compound & symmetry & system & expt. & theory & K0 [GPa] \\
\hline
HgZnSeTe & R3m & - & - & SevenNet-l3i5 (machine-learned potential) & 38 \\
AlSc₂N₃ & P-3m1, No. 164 & - & - & MACE-MPA-0 (machine-learned potential) & 214 \\
MgCuZn2O4 & P-42m & - & - & SevenNet-0 (machine-learned potential) & 127 \\
zinc blende ZnS & F-43m, No. 216 & - & bulk modulus 77 GPa (zincblende) & GGA-PBE & 70 \\
BaNi₂GaSi & I4mm, No. 107 & - & - & MACE-MPA-0 (machine-learned potential) & 48 \\
PbZrO₃ & Pm-3m, No. 221 & using the PbTiO₃ cell parameters & PbZrO3 (orthorhombic (I), Pbam): bulk modulus 154 GPa (Birch-Murnaghan fit with K' fixed at 4, high-pressure X-ray diffraction) & optB88-vdW & 315 \\
Te & Pm-3m, No. 221 & - & Te (P3121): bulk modulus 23 GPa (298 K, isothermal) & PBE+D3(BJ) & 57 \\
zinc blende GeC & F-43m, No. 216 & - & - & MACE-MPA-0 (machine-learned potential) & 181 \\